Computed values

gas-phase dissociative electron attachment e⁻ + SiMe(SiH3) → SiMe + SiH3⁻; r2SCAN-D4//ωB97X-D3(BJ) (remark: not checked against measurements); reaction threshold energy from thermochemistry at 0 K 1.13 eV